First-principles data

| crystal | system | theory | remark | Hf 4f7/2 binding energy shift relative to the substrate peak [eV] |
|---|---|---|---|---|
| amorphous HfO2 with a surface OH density of 6.7 nm⁻² | surface Hf atom (bonded to 7 O; 3.1 Å below the adsorbate-free surface's top heavy atom) beside intact adsorbed TiF4, surface concentration Γ = 0.84 nm⁻² | PBEsol ΔSCF on r2SCAN+rVV10 geometries | its lab check passed, but had no case like this; one small patch, and a learned potential made the glass; partly dissociated, with a bond stretched by over 18%; a bond of the surface opens; less sure for a transition metal in a compound | 0.50 |